formula  symmetry  functional  energy of formation [eV per atom]
RbNaRu2O8  P2/c  r2SCAN  -1.2